Calculated properties

| Compound | Symmetry | Theory | Remark | Energy of mixing ΔE_mix (reference states: NaLaCd4P4 and NaLaZn4P4, both in space group P2/m) [meV/atom] |
|---|---|---|---|---|
| NaLaZn2Cd2P4 | #6 | LDA | doubtful: it includes the strain energy of another functional's geometry | 46.20 |